DFT results

AgCu7O4 in P2/m / PBEsol / computed electronic band gap 0.5 eV